At the DFT (r2SCAN) level, MgIrNbO₆ (P4₂nm, #102) shows an EFG V_zz (Ir) of 25.0 ×10²¹ V/m² and an Ir quadrupolar asymmetry parameter η_Q of 0.22.

According to DFT (r2SCAN), TiPt₂Cu₂ (C2/m, #12) has an EFG V_zz (Pt) of -13.1 ×10²¹ V/m² and a Pt quadrupolar asymmetry parameter η_Q of 0.51.

According to DFT (r2SCAN), LaPt₂In (R-3m, #166) has an EFG V_zz (Pt) of 20.7 ×10²¹ V/m² and a Pt quadrupolar asymmetry parameter η_Q of 0.00.

According to DFT (r2SCAN), SrIrO₃ (C2/c, #15) has an EFG V_zz (Ir) of 7.19 ×10²¹ V/m² and an Ir quadrupolar asymmetry parameter η_Q of 0.19.

At the DFT (r2SCAN) level, Y₂IrAgC (P4/mmm, #123) shows an EFG V_zz (Ir) of -63.4 ×10²¹ V/m², an Ir quadrupolar asymmetry parameter η_Q of 0.00, an Ir quadrupolar coupling magnitude of 1252 MHz and a highest-frequency Ir NQR line of 626 MHz.

At the DFT (r2SCAN) level, Pt₂CuAu (R-3m, #166) shows an EFG V_zz (Au) of 1.71 ×10²¹ V/m², an Au quadrupolar asymmetry parameter η_Q of 0.00, an Au quadrupolar coupling magnitude of 22.6 MHz and a highest-frequency Au NQR line of 11.3 MHz.

According to DFT (r2SCAN), La₂Pd₄PtSn₃ (P-4m2, #115) has an EFG V_zz (Pt) of 5.06 ×10²¹ V/m² and a Pt quadrupolar asymmetry parameter η_Q of 0.00.

At the DFT (r2SCAN) level, LaPtIn₂ (Cmcm, #63) shows an EFG V_zz (Pt) of 13.5 ×10²¹ V/m² and a Pt quadrupolar asymmetry parameter η_Q of 0.58.